Computed values

* Zn2SSe (P-4m2), neutral S-on-Se antisite, supercell of 32 atoms: r2SCAN average outward displacement of the defect's nearest neighbors -0.088 Å, displacement d_max of the most displaced host atom 0.088 Å